DFT results

compound & system & theory & remark & result \\
\hline
low-density amorphous structure of InGaZnO$_{4}$ at 4.75 grams per cubic centimetre & O atom (neighbours Ga at 1.77 Å (which has 4 O), Zn at 2.03 Å (4 O), In at 2.14 Å (5 O)), non-defective cell, melt-quench realization 3, spectrum broadened by 1 eV, photon energies calibrated using the experimental ZnO peak & LAK with a full core hole on r²SCAN geometries & such values missed their lab check; a learned potential made the glass & O K-edge absorption onset at a cross section of 0.25 Mb 531.60 eV; spectral centroid E$_{c}$ of the oxygen K-edge absorption in the range 528 to 548 eV 538.43 eV; oxygen K-edge absorption peak energy (1st of 2 peaks) 536.0 eV; O K-edge NEXAFS peak energy (2nd peak out of 2) 543.2 eV \\
isolated neutral Mo–Pb atom pair & sign convention: + for a positive Pb end, state: lowest found & scalar-relativistic r²SCAN & - & dipole at 2.6 Å internuclear separation -1.78 D \\
(101)-oriented α-cristobalite SiO$_{2}$ with a single-silanol surface concentration of 4.9 × 10¹⁴ cm⁻² & Cl atom (bonded to Hf; accepting an H bond from O; Cl-Hf 2.37 Å; one of 2 alike) of intact adsorbed HfCl4, areal coverage of 0.61 per square nanometer & r²SCAN ΔSCF on r²SCAN+rVV10 geometries & not checked against measurements & chemical shift ΔE$_{b}$ of the chlorine 2p3/2 binding energy relative to chlorine bonded to hafnium in HfCl$_{4}$ vapour -1.29 eV; Cl 2p3/2 CLS in the initial-state approximation, relative to Cl bonded to Hf in isolated HfCl$_{4}$ molecules -0.52 eV; electronic relaxation part of the chlorine 2p3/2 XPS shift, referenced to Cl attached to Hf in HfCl$_{4}$ vapour -0.77 eV \\
bare buckled-dimer Si(100), p(2×2) cell, following bromine adsorption to 8.5 × 10¹⁴ cm⁻² & reaction 1/2 Br2(g) → Br(surface), 1.18 nm² surface cell & RPBE//r²SCAN+rVV10 & r2SCAN+rVV10 missed its lab check on metals; a rebuilt layer, which a real surface needn't reach & cumulative average reaction energy up to this coverage, starting from zero -1.47 eV; average reaction energy from 6.8 per nm² to this coverage 0.31 eV \\
fcc Ir Σ11 (113)[1$\bar{1}$0] symmetric tilt grain boundary containing W solute & solute coverage of one atom per 0.86 nm² & PBEsol & only its sign in r2SCAN was checked against measurements & Rice-Wang strengthening energy per solute atom (positive = strengthening, negative = embrittling), solute in its most stable site on either fracture surface 0.04 eV \\
additional F atom in a-Ti$_{35}$Si$_{22}$N$_{43}$ & in one cell, at the highest saddle of the easiest endless path, with nearby atoms Si 1.76, Ti 1.98, N 2.30 Å away, without zero-point energy & r2SCAN & not checked against measurements; the glass itself settled at a site, which makes this unsure; for H in metallic glasses such barriers are mostly above the measured ones; a learned potential made the glass & activation barrier for diffusion 2.23 eV \\
free-standing (11-20) film of 5 cation layers cut from hexagonal (P-3m1) La2O3 & 3.9 x 3.9 x 6.1 Å reference cell for hkl, uncovered surfaces & one-shot HSE06 on r²SCAN+rVV10 orbitals and geometries & not checked against measurements; the k-mesh can miss a band edge & electron affinity measured from the bulk E$_{C}$ to the mean of the two surface vacuum levels -0.31 eV \\
the gas-phase dissociative electron attachment e⁻ + InMe2Br → InMeBr⁻ + CH3 & - & CCSD(T)//ωB97X-D3(BJ) & not checked against measurements & thermochemical threshold E$_{th}$(0 K) 0.43 eV \\
O at the Σ5 (001) twist grain boundary in fcc Cu & one solute atom per 0.64 nm² & RPBE & only its sign in r2SCAN was checked against measurements & Rice-Wang strengthening energy per solute atom (positive = strengthening, negative = embrittling), solute in its most stable site on either fracture surface -1.37 eV \\
borophosphosilicate glass (BPSG) with 3 B and 2 P atoms per 14 Si atoms (Si$_{28}$B$_{6}$P$_{4}$O$_{75}$ cell) & reaction P-O + H2O → P-OH + H-O of one molecule with one P-O bond, single representative site, bond length 1.56 Å, bond angle 151° at the leaving O, nearest neighbors 4 O for the attacked P and 1 P and 1 Si for the leaving O & PBE0-D3(BJ) on r²SCAN+rVV10 geometries & barely checked against measurements; the glass is a bond-switching model; other bonds change too; probably about 0.2 eV too low, to judge by coupled cluster on molecules; the highest of 2 saddles; the H passes by way of another atom; includes the molecule's move from another atom, where it may react more easily; a higher saddle may lie on the way & E$_{a}$ (from the molecule's lowest state next to the bond) 2.28 eV \\
hydroxyl-covered monoclinic HfO$_{2}$($\bar{1}$11) with OH densities of 2.3 nm⁻² (terminal) and 2.3 nm⁻² (bridging) & surface O atom (bonded to H, O and Hf; donating an H bond to F; 0.1 Å below the adsorbate-free surface's top heavy atom) beside reacted F2 (split into 2 × F (on Hf)), areal coverage of 0.76 per square nanometer & r²SCAN ΔSCF on r²SCAN+rVV10 geometries & its lab check passed, but had no case like this; other products may be lower; less sure, as electrons probably drifted into a level that the hole pulls down & binding energy E$_{b}$ of the oxygen 1s level with respect to the vacuum level of the surface without adsorbates (calibrated to one measured line) 538.92 eV; O 1s core-level shift with respect to the substrate line 3.72 eV; final-state contribution to the O 1s core-level shift relative to the substrate peak 0.86 eV \\
gaseous WSF2 & name: difluorosulfidotungsten & ωB97X-D3(BJ) & - & R_W–S 2.075 Å; distance between the central W atom and a coordinating F atom 1.833 Å; F–W–F valence angle 131 deg; ∠F–W–S 115 deg \\
Si$_{36}$N$_{22}$C$_{28}$H$_{54}$ model of a-SiCN:H at 39 at% H & reaction Si-CH3 + H2 → Si-H + CH4 of one molecule with one Si-CH3 bond, at one 1.88 Å bond picked as typical, with the attacked Si bonded to 4 C, and the leaving C to 3 H and 1 Si at angles of 107°, 113° and 115° to the bond, in the product & r²SCAN+rVV10 & the glass is a bond-switching model & partial charge of the attacked silicon from Bader analysis 2.74 e; Bader charge on the attacking H atom of the molecule -0.68 e \\
SiF$_{2}$N(CH$_{3}$)$_{2}$ adsorbate on NiSi$_{2}$(111), Si-terminated & - & rev-vdW-DF2 & - & smallest bond length between N of the adsorbate and Si of the surface 2.00 Å; shortest bond between an Si atom of the adsorbate and an Si atom of the surface 2.34 Å; internal C-N bond length of the adsorbate 1.50 Å; internal N-Si bond length of the adsorbate 1.91 Å; internal Si-F bond length of the adsorbate 1.61 Å \\
P21/c ZrO$_{2}$ with 9.38% of the cations replaced by Ba, charge-balanced by O vacancies at 4.69% site concentration & relaxed lattice parameters and positions (zero stress), one Zr$_{29}$Ba$_{3}$O$_{61}$ SQS, no configurational averaging & PBEsol & not checked against measurements & ⟨ε$_{∞}$⟩ 5.18 \\
reactant complex of the gas-phase abstraction WH2Cp2 + NH2 → WHCp2 + NH3 & total electron spin 1/2 & PW6B95-D3(BJ)//ωB97X-D3(BJ) & not checked against measurements; strong spin-orbit coupling is left out & relative enthalpy at 298 K (vs. separated reactants) -15.4 kJ/mol \\